AlAuLa (space group I4₁md) by DFT-PBE => ρ 7.96 g/cm³, E_hull (compound itself excluded from the hull) 37 meV atom⁻¹, crystal binding energy relative to isolated atoms 4.28 eV atom⁻¹, N(E_F) 1.12 per eV per atom
Y2ThSe4 (space group Cmmm) by r2SCAN+rVV10 => ρ 6.37 g/cm³, E_hull (compound itself excluded from the hull) 83 meV atom⁻¹, crystal binding energy relative to isolated atoms 5.71 eV atom⁻¹, N(E_F) 0.42 per eV per atom
K2Nb4O11 (space group Cm) by DFT (r2SCAN) => ρ 4.29 g/cm³, crystal binding energy relative to isolated atoms 6.23 eV atom⁻¹
AgGaGeSe4 (space group I-4) by DFT (r2SCAN) => ρ 5.26 g/cm³, crystal binding energy relative to isolated atoms 3.27 eV atom⁻¹; vs expt.: AgGaGeSe4 (tetragonal, I-42d): density 5.389 g/cm³ (calculated from X-ray cell)
thallium tetracyanoborate (space group I4₁/a) by DFT (r2SCAN) => ρ 2.98 g/cm³, E_hull (compound itself excluded from the hull) 487 meV atom⁻¹, crystal binding energy relative to isolated atoms 5.58 eV atom⁻¹; vs expt.: density 2.895 g/cm³ (tetragonal, calculated from X-ray cell)
Ca₅P₈ (space group P1̄) by r2SCAN+rVV10 => ρ 2.57 g/cm³, crystal binding energy relative to isolated atoms 4.10 eV atom⁻¹
Bi₃Ba₄KO (space group I4/mcm) by r2SCAN+rVV10 => ρ 6.06 g/cm³, E_hull (compound itself excluded from the hull) -35 meV atom⁻¹, crystal binding energy relative to isolated atoms 3.75 eV atom⁻¹
SnAgZr (space group P6₃mc) by DFT-PBEsol => ρ 8.75 g/cm³, N(E_F) 0.38 per eV per atom
H₃OMgF₃ (space group R3) by DFT-PBEsol => ρ 2.59 g/cm³
RbAc2CuSeS3 (space group Cmcm) by DFT (r2SCAN) => ρ 5.43 g/cm³, E_hull (compound itself excluded from the hull) 15 meV atom⁻¹, crystal binding energy relative to isolated atoms 4.78 eV atom⁻¹
gallium monochloride (space group Cmcm) by r2SCAN+D4 => ρ 3.65 g/cm³
Al₄LaLiGe₂ (space group R3̄m) by DFT-PBEsol => ρ 4.12 g/cm³, N(E_F) 0.24 per eV per atom
ordered YSn₀.₇₅Si₀.₂₅ (space group Amm2) by DFT (r2SCAN) => ρ 5.88 g/cm³, N(E_F) 0.52 per eV per atom
CoYH₄ (space group Cmcm) by DFT (r2SCAN) => ρ 5.12 g/cm³, E_hull (compound itself excluded from the hull) -35 meV atom⁻¹, crystal binding energy relative to isolated atoms 3.56 eV atom⁻¹
SrV2O6 (space group C2/m) by DFT-PBEsol => ρ 3.23 g/cm³
InHf₂N (space group P6₃/mmc) by r2SCAN+rVV10 => ρ 12.17 g/cm³, E_hull (compound itself excluded from the hull) -28 meV atom⁻¹, crystal binding energy relative to isolated atoms 6.39 eV atom⁻¹, N(E_F) 0.36 per eV per atom